Calculated properties

At the r2SCAN level, BaCuLuS3 in Cmcm, no. 63 shows a density ρ of 5.79 g/cm3, an energy relative to competing phases of -60 meV/atom and an E_coh of 5.13 eV atom⁻¹.
According to r2SCAN, CeMnSn in C2/m, no. 12 has a density ρ of 8.16 g/cm3, an energy relative to competing phases of 214 meV/atom, an E_coh of 3.81 eV atom⁻¹ and an electronic density of states at the Fermi level N(EF) of 0.46 per eV per atom.
At the r²SCAN+rVV10 level, the (010) surface of CsNdCdTe3 in Cmcm shows a surface energy of 0.28 J m-2.
According to r2SCAN, MoN2Sc in C2/m, no. 12 has a heat of formation of -1.36 eV atom⁻¹.